Formula; Space group; System; Functional; Remark; Result
LaScTl2Se4; P2/m, #10; neutral vacant Sc site, 32-atom cell, from the pure elements; OFR2; doubtful: it includes the strain energy of another functional's geometry; defect formation energy 6.48 eV
ordered In0.125Ga0.875N; Pm, #6; Ga-site Al (site 2 of 7), 1 in 14; PBEsol+D3(BJ); doubtful: it includes the strain energy of another functional's geometry; substitution energy -1.75 eV
BaAg2Al2; P4/nmm, #129; (100) surface plane, 4.6 Å film; DFT (PBEsol); -; surface energy 0.84 J/m2
KLiRhF6; P312; -; SevenNet-0 (machine-learned potential); -; bulk modulus 26 GPa